{"compound": "Ir", "space_group": "#225", "system": "N_{i} migration, rate-limiting transition state for 3D diffusion, N adjacent to 3 Ir", "method": "r²SCAN", "shortest nitrogen-iridium distance [angstrom]": 1.86, "separation of the nitrogen atom from the closest ideal N-neighboring iridium lattice site [angstrom]": 1.62, "site-to-site distance d for the N jump [angstrom]": 1.67}